We ran HSE on a carbon self-interstitial complexed with a substitutional chlorine impurity at the carbon site (C_{i}–Cl_{C}) in 4H-SiC (space group P6_3mc) (C_h site, net magnetic moment 0 μB at q = +1 and 1 μB at q = 0, not the lowest-energy form but a metastable one at q = +1) (remark: it has rearranged away from the named sites; such energies were too low in their lab check) and found that its vertical emission energy for radiative electron capture at charge state +1 is 0.33 eV, its E_abs for electron photoemission to the conduction band from q = 0 (vertical) is 1.29 eV, its classical (Franck-Condon) emission energy for radiative hole capture at charge 0 is 1.85 eV and its optical ionization energy (vertical) for hole detrapping from charge +1 is 2.81 eV.

When Sc on Hf's site next to a vacancy of O in monoclinic HfO2 (space group P21/c) (on the O site with 3 Hf neighbours at a mean 2.08 Å, net spin 1 μB at charge 0 and 0 μB at charge -1, in a metastable form at charge -1) is calculated with HISS (remark: such values missed their lab check), the vertical emission energy for radiative electron capture at charge state 0 is 0.31 eV and the E_abs for electron photoemission to the conduction band from q = -1 (vertical) is 2.39 eV.